[HSE06] Be2PN3 (space group Cmc21), (110) surface, ending in BePN2 over BeN, from the bulk band edges: electron affinity = 1.25 eV